DFT results

| Crystal | Space group | Case | Method | Remark | E$_{vac}$ − E$_{CBM}$ [eV] | experiment |
|---|---|---|---|---|---|---|
| rhombohedral BiSnSbTe$_4$ | R3m | two-dimensional (2D) nanosheet, 2 layers | HSEsol | doubtful | 4.53 | - |
| rhombohedral ZnMgO$_2$ | R3m | (11$\bar{2}$0) slab, 6.5 Å film | DFT (LDA) | - | 4.01 | - |
| B2CSe | R3m | sheet, 3 layers | HSE06@PBE | doubtful | 3.16 | - |
| rhombohedral In$_2$TeSe | R3m | two-dimensional (2D) nanosheet, 1 layer | r2SCAN+D3(BJ) | doubtful | 4.32 | - |
| GeAsSe | - | V$_{Ge}^{0}$ (site 2 of 2) in a sheet, 24-atom cell | DFT-PBEsol | - | 4.43 | - |
| Al2CO | P-6m2 | (11-20) surface, 5.2 Å film | DFT-PBE | - | 3.09 | - |
| trigonal Y$_2$GdN$_3$ | P$\bar{3}$m1 | (11$\bar{2}$0) slab, 6.9 Å film | DFT-PBEsol | - | 1.92 | - |
| monoclinic In$_4$Te$_2$SeS | Pm | two-dimensional (2D) nanosheet, 1 layer | r2SCAN+SOC | - | 4.12 | - |
| monoclinic In$_2$Cu$_3$ScO$_6$ | C2/m | (010) slab, 14.8 Å film | r2SCAN+D3(BJ)-ATM | - | 3.43 | - |
| trigonal Zn$_3$CdS$_4$ | P3m1 | (11$\bar{2}$0) slab, 7.8 Å film | PBE+D3(BJ) | - | 3.49 | - |
| rhombohedral ScGaN$_2$ | R3m | (11$\bar{2}$0) slab, 8.3 Å film | DFT (LDA) | - | 2.74 | - |
| MgO | Fm-3m | (001) surface, 12.6 Å film | vdW-DF-cx | - | 1.18 | MgO (Fm-3m): electron affinity = 1 eV |
| zinc-blende BP | F$\bar{4}$3m | (110) slab, 6.4 Å film | DFT-PBE | - | 5.13 | - |
| cotunnite-type PbF$_2$ | - | (010) slab, 9.6 Å film | HSE06@PBE | - | 1.60 | - |
| BiSbTe3 | R3m | sheet, 2 layers | PBE+D3(BJ) | doubtful | 4.32 | - |
| CdTe | - | (110) slab, about 14 Å thick | DFT-PBEsol | - | 4.02 | - |
| orthorhombic IrSbTe | Pca2$_1$ | (010) slab, 12.8 Å film | DFT-PBEsol | - | 4.58 | - |
| CsNC | Amm2 | (010) surface, 8.6 Å film | r2SCAN+D4 | - | 0.97 | - |
| rhombohedral Sb$_2$Se$_3$ | R$\bar{3}$m | two-dimensional (2D) nanosheet, 2 layers | DFT (LDA) | - | 5.22 | Sb2Se3 (Pnma): electron affinity = 4.15 eV |
| Bi$_5$SbTe$_9$ | - | V$_{Te}^{0}$ (site 5 of 9) in a sheet, 30-atom cell | LAK | - | 4.17 | - |
| Hg2SeTe | Pmc21 | (110) surface, 11.6 Å film | r2SCAN+rVV10 | - | 4.68 | - |
| monoclinic AlGaO$_3$ | C2/m | (001) slab, 11.1 Å film | HSE06@PBE | - | 4.33 | - |
| monoclinic HfO$_2$ | - | (010) slab, 10.4 Å film | HSE03 | - | 1.80 | HfO2 (phase not stated): electron affinity = 2.5 eV |
| orthorhombic Au$_2$MgSiS$_4$ | Pmn2$_1$ | two-dimensional (2D) nanosheet, 2 layers | HSE06@PBE | doubtful: the step to a band edge, which was taken from another method's bands, may not hold here | 3.16 | - |
| orthorhombic AlGaInSb$_3$ | Imm2 | (010) slab, 4.4 Å film | PBE+D3(BJ) | - | 3.99 | - |
| SnSi2Ge3 | I-4m2 | (100) surface, 4.1 Å film, hydrogen-capped | HSE06@PBE | - | 2.88 | - |
| rhombohedral BiSbSeTe$_2$ | R3m | two-dimensional (2D) nanosheet, 3 layers | DFT-PBE | doubtful | 4.58 | - |
| trigonal GaInSb$_2$ | P3m1 | (11$\bar{2}$0) slab, 9.1 Å film | r2SCAN+D4 | - | 3.84 | - |
| PtS2 | - | sheet | DFT-PBEsol | - | 4.55 | - |
| A-type Sc$_2$O$_3$ | - | (0001) slab, 11.1 Å film | DFT-PBEsol | - | 3.18 | - |
| chalcopyrite InCuSe$_2$ | - | (110) slab, 8.2 Å film | rVV10 | - | 4.52 | InCuSe2 (I-42d): electron affinity = 4.58 eV |
| wurtzite AlSb | P6$_3$mc | (11$\bar{2}$0) slab, 8.7 Å film | PBE+D3 | - | 3.71 | AlSb (cubic, F-43m): electron affinity = 3.6 eV |